{"formula": "hydrogen–rubidium neutral-atom pair in isolation", "case": "lowest electronic state found, spin-unrestricted", "xc": "scalar-relativistic PBE0", "remark": "unlike r2SCAN's", "net number of unpaired electrons at 0.7 Å": 0.00}
{"formula": "NiAs-type SnCu", "xc": "DFT (r2SCAN)", "remark": "not checked against measurements", "Cu-s fraction of the projected DOS at the Fermi energy [%]": 5, "PDOS_Cu-p(EF)/ΣPDOS(EF) [%]": 6, "Cu d-orbital share of the PDOS at EF [%]": 17, "Sn-s fraction of the projected DOS at the Fermi energy [%]": 13, "PDOS_Sn-p(EF)/ΣPDOS(EF) [%]": 59}